At the PBEsol on rescaled r2SCAN geometries level, a freestanding [101̄0]-oriented nanowire, 0.42 nm in diameter, of Ti (space group No. 194) (4 atoms per repeat, 300 K, current along the wire) (remark: not checked against measurements) shows a ballistic conductance of 3.85 G₀, a conductance per unit cross-section in the ballistic limit of 2.24 ×10¹⁵ S/m², a conductance per unit cross section relative to bulk in the ballistic limit of 3.56, a conductivity relative to bulk at the same constant relaxation time of 3.51 and a majority-spin fraction of the ballistic conductance of 48 %.
According to PBEsol on HSE06 geometries, molybdenum at an interstitial site in gallium nitride (GaN) (charge +3, spin 3/2, about Cs symmetry, nucleus: Ga with 4 N at 1.82 to 2.21 Å, 1 Mo at 2.48 Å and 1 Ga at 2.62 Å, 2.48 Å from the atom with the most spin) has a ⁶⁹Ga nuclear quadrupole coupling eQV_zz/h of -58.3 MHz and a ∫(ρ↑ − ρ↓) dV over the atom's Voronoi cell of 0.054 electrons.
At the rev-vdW-DF2 level, the elementary step Ru(acac)3* → Ru(acac)2* + acac* on Ru(0001) with 5.7 CO nm⁻² preadsorbed (1.59 nm² cell, acac: acetylacetonate) (remark: this method missed its lab check on clean surfaces' barriers; the path may rise further; any barrier to entering the layer is left out; only an estimate, as no saddle converged) shows an apparent activation energy relative to the gas-phase reactant of -2.30 eV.
According to HISS, oxygen vacancy with incorporated hydrogen near the interface between amorphous ZrO₂ and the amorphous Al₂O₃ beneath it (0.6 Å into the amorphous ZrO2 from interface 1) (remark: one site in one model; a lower structure may be missing; the passivant doesn't stay bonded at the defect; a nearby site is lower; a lower state of another sort isn't counted; includes a wider rearrangement of the stack; its depth differs with its charge; not checked against measurements) has a dissociation energy for release of a free H atom, EF = E_VBM of a-ZrO₂ of 5.81 eV and a detachment energy of hydrogen as a free atom when the Fermi level lies at midgap of amorphous ZrO₂ of 2.88 eV.
According to binary-encounter-Bethe (BEB) theory on G0W0 levels//ωB97X-D3(BJ), gaseous GeCl3(NSi2H6) (name: trichloro(disilylamino)germane) (remark: not checked against measurements) has a total electron ionization cross section at 100 eV of 22.0 Å², a total electron ionization cross section at 200 eV of 16.8 Å², a total electron ionization cross section at 500 eV of 9.51 Å² and a total electron ionization cross section at 1000 eV of 5.67 Å².
According to r2SCAN+rVV10 on rescaled r2SCAN geometries, F trapped at a vacancy of Nb in NbB2 (space group P6/mmm) (F next to 1 B, host B displaced off the lattice sites, including the vacancy's formation, F taken from HF with release of H2, removed Nb referred to the pure element) (remark: not checked against measurements; the real crystal is probably full of vacancies, unlike this ideal one) has a dissolution energy neglecting zero-point vibrations of 4.07 eV and a heat of solution with the ZPE correction calculated in r2SCAN of 4.05 eV.
At the r2SCAN + Landauer transport level, O solute at the Σ9 (221)[11̄0] STGB in fcc Ir (substituting for Ir, 2.25 solute atoms per nm²) (remark: this method missed its lab check on pure metals' clean boundaries; may not be converged) shows a change in specific resistance relative to the clean grain boundary of 0.081 fΩ m², a specific resistance of 0.715 fΩ m², a mean electron reflection probability of 58.4 % and a Landauer–Büttiker conductance per unit area of 0.8164 ×10¹⁵ S/m².
At the hybrid DFT (HSE06) level, interstitial B in α-quartz SiO2 (space group P3221) (net spin 0 μB at charge +3 and 1 μB at charge +2) (remark: one charge is never the lowest (negative U); an unsure charge correction) shows a generalized coordinate change ΔQ, charge states +3/+2 of 5.11 amu^½ Å and a peak atomic displacement for the +3/+2 charge-state pair of 0.82 Å.
At the r2SCAN+rVV10 level, one HF molecule on free-standing monolayer h-BN with a triangular 16-atom hole (ten B and six N) whose 12 rim atoms are replaced by O (the relaxed defect's two sides differ, and one is called the upper) (remark: r2SCAN+rVV10 missed its lab check on the few such cases measured; only a gas that has settled in a well meets a barrier) shows a permeation transition-state energy relative to the gas phase of -0.288 eV.
According to HSE06 on r2SCAN geometries, an In atom (bonded to 6 O at 2.12 to 2.25 Å) in amorphous In-Ga oxide (In:Ga = 1:5) (defect-free, quenched sample 6) (remark: such values missed their lab check, which had only other elements; a learned potential made the glass) has a quadrupole coupling constant C_Q of ¹¹⁵In of -126 MHz.
At the ωB97X-D3(BJ) level, the transition state of the gas-phase oxidative addition Cu(hfac) + N2H4 → Cu(hfac)(NH2)2 (singlet path; hfac: hexafluoroacetylacetonate) (remark: spin-contaminated) shows a scissile N–N bond length of 1.96 Å, a Mayer bond order of the breaking N-N bond of 0.59 and a Cu-N distance (forming bond) of 1.90 Å.
At the r2SCAN+rVV10 level, Hf₀.₅Zr₀.₅O₂ with the monoclinic P21/c structure, Ba acceptors on 3.12% of the cation sublattice, O-site vacancies (1.56%) providing charge compensation (clamped to the polar phase's (111) plane at +3% biaxial strain, in its own lowest orientation, one quasi-random Zr16Hf15BaO63 cell) (remark: not checked against measurements) shows a ΔE relative to the polar Pca2_1 film of -42.2 meV per formula unit.
At the optB88-vdW//rev-vdW-DF2 level, the reaction Sc(MeCp)3(g) + SiHCl3(g) → ScSi(s) + 3 cyclo[C(CH2)CHCHCHCH](g) + 1/2 H2(g) + 3 HCl(g) (remark: this method missed its lab check, putting depositions too far uphill) shows an electronic contribution to the reaction energy of 7.98 eV, a thermodynamic driving force as ΔG of reaction at 200 °C, each gas at 1 bar of 4.38 eV, a thermodynamic driving force as ΔG of reaction at 300 °C, each gas at 1 bar of 3.73 eV and a thermodynamic driving force as ΔG of reaction at 400 °C, each gas at 1 bar of 3.09 eV.
According to DFT (r2SCAN), an added Sb atom in a-W₃₆Si₁₄N₅₀ (relaxed from the largest voids, mean over sites) (remark: this method missed its lab check; a learned potential made the glass; some hops end in hardly any well; other atoms move most in some hops; the glass settled further at some sites; single hops understate the barrier to diffusion) has an activation energy of the lowest-barrier elementary jump of 2.09 eV and an E_sol at the TS of the minimum-barrier hop (vs. bulk Sb) of 3.44 eV.
According to HSE06-D3(BJ)//r2SCAN+rVV10, the etch step (*Si)GeCl3 + *Si-Cl → *Si-*Si + GeCl4(g), where the two that stay were already bonded before the step (GeCl4 leaving, with a neighbour's Cl; once the site has reacted with 2 HCl) on Si₀.₅Ge₀.₅(100)-(2×1):Cl (one Cl per dimer atom) (at the Ge that starts bonded to Cl at 2.15, Cl at 2.16, Cl at 2.16 and Si at 2.45 Å, whose 2.45 Å bond breaks, 1.22 nm² cell) (remark: includes the strain of a crowded layer; its k-points omit Γ, so the gap may be too wide; one random arrangement of the alloy) has a computed Eg of the thin slab before reaction, surface states included of 2.05 eV, a highest occupied level of the slab relative to the vacuum level before reaction of -6.65 eV and a slab conduction band minimum (CBM) including surface states, relative to vacuum, before reaction of -4.60 eV.
At the LAK on r2SCAN geometries level, an O atom (bonded to 1 In and 2 Ga; 2.80 Å from the defect) at interstitial H (charge -1; as a hydroxyl; nearest metals Ga at 2.3 Å, Ga at 2.4 Å, In at 2.8 Å, In at 3.0 Å and In at 3.1 Å) in In-Ga-O in the amorphous phase (In:Ga at. ratio 3:1) (remark: such values missed their lab check; a learned potential made the glass; it may ionize in a larger cell; metals trap two of the electrons, and in HSE06 such forms are almost never as stable as charge +1) shows a ¹⁷O quadrupolar coupling constant C_Q of -3.93 MHz.
At the HSE06 on r2SCAN geometries level, a Zn atom (bonded to 4 O; 3.79 Å from the defect) at interstitial H (charge -1; as H on metal; nearest metals Zn at 1.6 Å, Zn at 1.6 Å, Ga at 3.0 Å, Zn at 3.5 Å and Zn at 3.6 Å) in Ga-Zn-O in the amorphous phase (Ga:Zn at. ratio 1:2) (remark: such values missed their lab check; a learned potential made the glass; usually not the lowest form at this charge; includes a lasting rearrangement of the glass) shows an electric quadrupole interaction constant C_Q(⁶⁷Zn) of 23.2 MHz.
At the r2SCAN ΔSCF on r2SCAN+rVV10 geometries level, an N atom (in C11H24N3Zr; bonded to 2 C and Zr; N-C 1.45 Å, N-Zr 2.06 Å) of reacted ZrCp(NMe2)3 (turned into C11H24N3Zr (with H from the slab, on O)) on β-Si₃N₄ (0001) with surface densities of 6.0 nm⁻² for OH and 6.0 nm⁻² for NH (coverage 0.67 per nm²) (remark: not checked against measurements; the surface is metastable, as it has a lower form; other products may be lower) shows a N 1s core-level binding-energy shift relative to N bonded to 2 C and Zr in gaseous ZrCp(NMe2)3, averaged over 3 such atoms of 0.03 eV, an initial-state part of the N 1s shift (relative to N bonded to 2 C and Zr in gaseous ZrCp(NMe2)3, a mean over 3 such atoms) of 0.95 eV and a final-state (screening) part of the N 1s shift (relative to N bonded to 2 C and Zr in gaseous ZrCp(NMe2)3, a mean over 3 such atoms) of -0.92 eV.
At the PBEsol on HSE06 geometries level, the lanthanum-lanthanum pair (La_Zr–La_Zr) in zircon-type ZrSiO₄ (charge -1, spin 1/2, about Cs symmetry, nucleus: Si with 4 O at 1.60 to 1.62 Å, 1.62 Å from the atom with the most spin) (remark: the isotropic part lacks core polarization) shows a ²⁹Si a_iso of 14.6 MHz and a b(²⁹Si) (A∥ = a + 2b) of -0.35 MHz.
According to hybrid DFT (HSE06), F on O's site next to F on O's site in alpha-Al2O3 (space group R-3c) (charge -1, spin 1/2, about C1 symmetry, nucleus: Al with 5 O at 1.84 to 2.06 Å, 2.61 Å from the atom with the most spin) (remark: this charge is never the stable one) has an aluminum-27 nuclear quadrupole coupling eQV_zz/h of -8.77 MHz, a quadrupole asymmetry parameter of 0.61, a ∫(ρ↑ − ρ↓) dV over the atom's Voronoi cell of 0.205 electrons, a s-orbital spin population in the atom's PAW sphere of 0.058 electrons, an atomic p spin population ρp (PAW sphere) of 0.050 electrons and an atomic d spin population ρd (PAW sphere) of 0.014 electrons.
At the HISS level, interstitial H in amorphous In-Si oxide (In:Si = 5:1) (155-atom sample no. 2, Fermi level at the conduction band minimum, against ½H2) (remark: a learned potential made the glass; the activation energy is too high, to judge by measurements on In-Ga-Zn oxides) shows a formation plus migration energy for long-range diffusion, from the lowest-energy site, charge state +1 of 0.19 eV.
At the PBE0-D3(BJ)/SMD//B3LYP-D4 with no outer waters level, the aqueous conversion of [Fe(C2H3O2)3(H2O)3] (octahedral, sextet, ligand bound by 3 carboxyl O) to [Fe(C2H3O2)3(H2O)2] (pentagonal bipyramidal, sextet, ligand bound by 5 carboxyl O) (balanced by liquid water; ligand, in any protonation state: acetate) (remark: not checked against measurements) shows a ΔG° at 25 °C of 19.5 kJ/mol.
At the DFT (r2SCAN) level, a Zn atom (bonded to 3 O and 1 H; to 4 O without the defect; 1.69 Å from the defect) at an O vacancy holding one H (charge -1; as H on metal; the missing O was bonded to 4 Zn; nearest metals Zn at 1.8 Å, Zn at 1.8 Å, Zn at 2.0 Å, Zn at 2.1 Å and Zn at 2.9 Å) in amorphous In-Zn oxide (In:Zn = 1:2) (remark: such values missed their lab check; a learned potential made the glass; it may ionize in a larger cell; metals trap two of the electrons, and in HSE06 such forms are almost never as stable as charge +1) shows an electric quadrupole interaction constant C_Q(⁶⁷Zn) of -15.6 MHz and a η (EFG) of 0.72.
At the ωB97X-D3(BJ) level, gaseous CoCp(CO)(NMe3)⁺ (doublet, cation of: carbonyl(cyclopentadienyl)(trimethylamine)cobalt) shows a sum of Hirshfeld spin populations on C and O of the carbonyl ligand of 0.00 and a NMe3 Hirshfeld spin population of 0.01.
At the rev-vdW-DF2 level, SiI4 adsorbed on bare cubic TaN(100), distorted (coverage 0.65 per nm², reacted: split into SiI2 (on Ta) and 2 × I (on Ta), 2 I-Si bonds opened) (remark: the same calculation in r2SCAN+rVV10 missed its lab check; the thin slab distorts; the surface is metastable, as it has a lower form; other products may be lower) shows a reaction energy for chemisorption from the gas, with reaction at the surface (negative = exothermic) of -5.16 eV.
According to optB86b-vdW on r2SCAN geometries, Ag migration by the vacancy mechanism in Ti3SiC2 (space group P63/mmc) (on Si's site, paired with a vacancy of Si) (remark: not checked against measurements; activation energies built on it missed their lab check) has a migration barrier within the (001) plane of 0.68 eV and an E_saddle,max (solute hops) − E_min (solute–vacancy pair) of 0.43 eV.
At the B3LYP-D4/C-PCM level, the second intermediate that forms as the OH⁻ ion splits the Si–N bond of an aqueous Si(OH)₃-NHSiH₃ cluster used to model Si3N4 (6 further explicit waters, etchant at 1 mol/L, associative path; at this point: adduct) shows a r(Si–N_leaving) of 2.155 Å.
According to PBEsol on HSE06 geometries, the gallium-carbon pair (Ga_Al–C_N) in aluminum nitride (AlN) (charge 0, spin 1/2, about C1 symmetry, nucleus: Ga with 1 C at 1.93 Å and 3 N at 1.95 to 1.96 Å, part of the defect, 1.93 Å from the atom with the most spin) (remark: the isotropic part lacks core polarization) has a ⁶⁹Ga isotropic hyperfine coupling of -85.9 MHz and a b(⁶⁹Ga) (axial hf term, A∥ = a + 2b) of 2.61 MHz.
According to hybrid DFT (HSE06), Si on As's site next to Zn on Ga's site in zinc-blende GaAs (space group F-43m) (charge -1, spin 1/2, about C3v symmetry, nucleus: Ga with 4 As at 2.45 to 2.46 Å, 6.18 Å from the atom with the most spin, mean of 3 alike) (remark: the isotropic part lacks core polarization) has a ⁶⁹Ga A-tensor eigenvalue of least magnitude of 22.5 MHz, a ⁶⁹Ga A-tensor eigenvalue of intermediate magnitude of 22.9 MHz and a principal value of A(⁶⁹Ga) with the greatest magnitude of 38.2 MHz.
According to DFT (r2SCAN), a Ga atom (with a share of the trapped electrons; neighbours O at 1.87, 1.91 and 1.91 Å; nearest metal Ga at 2.52 Å; 2.47 Å from the defect) at interstitial H (charge -1; as a hydroxyl; nearest metals Zn at 2.3 Å, Ga at 2.5 Å, Ga at 3.1 Å, Zn at 3.4 Å and Ga at 3.4 Å) in Ga-Zn-O in the amorphous phase (Ga:Zn at. ratio 2:1) (remark: a learned potential made the glass; metals trap two of the electrons) has a defect-induced increase in the s-electron population of the atom's sphere of 0.06.
According to r2SCAN on PBEsol geometries, chlorine interstitial at a screw dislocation with Burgers vector b = 1/2⟨111⟩ in Nb (space group No. 229) (Burgers vector 1/2⟨111⟩, line along ⟨111⟩, one defect per 8.5 Å of line) (remark: this method missed its lab check in other metals) has a binding energy to the dislocation (positive = attractive) of 0.29 eV.
According to HSE06 on r2SCAN geometries, an O atom (bonded to 4 In; 3.68 Å from the defect) at an O vacancy (charge +2; the missing O was bonded to 4 In; nearest metals In at 2.1 Å, In at 2.4 Å, In at 2.4 Å, In at 2.7 Å and In at 3.6 Å) in In-Ga-Zn oxide (amorphous, 10:1:1 metal atomic ratio) (remark: such values missed their lab check; a learned potential made the glass) has a ¹⁷O quadrupolar coupling constant C_Q of 2.29 MHz.